interfacial Al in coherently matched Ir(111)/Ru(0001), replacing iridium 3.3 Å away from the interface, one solute atom every 0.77 nm², ruthenium strained 0.5% and 0.5% to fit a 1:1 ratio of surface cells at 0° rotation by DFT-r2SCAN (remark: not checked against measurements; an idealized interface, with no sites tried inside the Ru) => segregation energy from a substitutional site in bulk Ir (negative if bound) 0.05 eV
Cu at the coincidence interface of Ir(111) with TiN(001), substituting on the most compressed Ir site, one solute atom per 1.02 nm², matched at 16:11 surface cells, rotated by 4.3°, TiN strained by 3.6% and 0.3% by DFT-r2SCAN (remark: not checked against measurements; an idealized interface, with no sites tried inside the TiN) => segregation energy from a substitutional site in bulk Ir (negative if bound) -0.26 eV
Cr solute atom at the [001] symmetric tilt Σ5 (310) grain boundary in face-centred cubic Ir, Ir substitutional site, 2.9 Å off the boundary plane, 1 solute/0.94 nm² by DFT-r2SCAN (remark: this method missed its lab check) => segregation energy from a substitutional site in bulk Ir (negative if bound) 0.07 eV
Si segregant at the Al-terminated Ir(111)/α-Al₂O₃(0001) coincidence interface, lowest-energy interstitial position, area per solute 0.77 nm², commensurate at 3:1 surface cells, twist angle of 30°, in-plane strains of -1.1% and -1.1% in Al₂O₃ by DFT-r2SCAN (remark: not checked against measurements; an idealized interface, with no sites tried inside the Al2O3; the cell's two interfaces act on each other across the thin layer) => segregation energy from a substitutional site in bulk Ir (negative if bound) -1.55 eV
Mo-doped Ir(111)/bcc Ta(110) coincidence interface, substitutional solute, most open Ir site, 0.77 nm² of interface per solute atom, 6:5 commensurate surface cells, in-plane rotation 19.5°, tantalum strained 0.8% and -1.3% by DFT-r2SCAN (remark: not checked against measurements; an idealized interface, with no sites tried inside the Ta) => segregation energy from a substitutional site in bulk Ir (negative if bound) 0.97 eV
interfacial Mo in the Ir(111)/SiO₂(0001) coincidence interface (crystalline SiO₂, α-quartz structure, O-terminated), one solute per 0.83 nm² of interface, lattice-matched at 13:4 surface cells with a 13.9° twist, mismatch strain of -0.4% and -0.4% taken up by SiO₂ by RPBE (remark: not checked against measurements; an idealized interface, with no sites tried inside the SiO2; the partner has distorted) => segregation energy from a substitutional site in bulk Ir (negative if bound) (most stable site) -1.14 eV
Co segregant at the coincidence interface between Ir(111) and β-Si₃N₄(0001), one solute per 1.60 nm² of interface, lattice-matched at 25:3 surface cells with a 30° twist, mismatch strain of 3.2% and 3.2% taken up by Si₃N₄ by RPBE (remark: not checked against measurements; an idealized interface, with no sites tried inside the Si3N4) => segregation energy from a substitutional site in bulk Ir (negative if bound) (most stable site) -0.39 eV
W at the coincidence-lattice interface between Ir(111) and Si-terminated 3C-SiC(111), one solute per 0.77 nm² of interface, lattice-matched at 4:3 surface cells with a 30° twist, mismatch strain of 1.9% and 1.9% taken up by SiC by DFT-PBEsol (remark: not checked against measurements; an idealized interface, with no sites tried inside the SiC) => segregation energy from a substitutional site in bulk Ir (negative if bound) (most stable site) -0.07 eV
magnesium at the coincidence-lattice interface of iridium (111) with the tantalum-terminated (0001) face of WC-type TaN, one solute per 1.02 nm² of interface, lattice-matched at 16:13 surface cells with a 13.9° twist, mismatch strain of 2.7% and 2.7% taken up by TaN by DFT-PBEsol (remark: not checked against measurements; an idealized interface, with no sites tried inside the TaN) => segregation energy from a substitutional site in bulk Ir (negative if bound) (most stable site) -0.20 eV
Al solute atom at a CSL interface of Ir(111) and Ti(0001), interfacial solute density of one atom per 1.02 nm², 16:13 surface cells in coincidence at 13.9°, titanium layer strained by 2.7% and 2.7% by DFT-PBEsol (remark: not checked against measurements; an idealized interface, with no sites tried inside the Ti; the interface's composition is only metastable; a lower structure may exist) => segregation energy from a substitutional site in bulk Ir (negative if bound) (most stable site) -0.05 eV